Calculated properties

Cu(111) (clean) vs. a-Ta₂O₅ (4.7 OH nm⁻²), initial uptake of trichloro(cyclopentadienyl)hafnium with no inhibitor, at 10 Pa precursor by transition-state theory on r²SCAN+rVV10 (no better than guessing on published processes) (remark: this method missed its lab check on sticking probabilities; first steps on ideal surfaces, not a film's selectivity; one patch of a glass that a learned potential made; the limits are for a further step that takes 1 s or no time; the slab has a lower form; this approach missed its lab check on selectivity) → lower limit of log10 of the uptake rate on Cu(111) over that on Ta2O5 (150 °C) -2.9, lower limit of log10 of the uptake rate on Cu(111) over that on Ta2O5 (250 °C) -5.7, lower limit of log10 of the uptake rate on Cu(111) over that on Ta2O5 (350 °C) -7.6, upper limit of log10 of the uptake rate on Cu(111) over that on Ta2O5 (150 °C) 0.0, upper limit of log10 of the uptake rate on Cu(111) over that on Ta2O5 (250 °C) 0.0, upper limit of log10 of the uptake rate on Cu(111) over that on Ta2O5 (350 °C) 0.0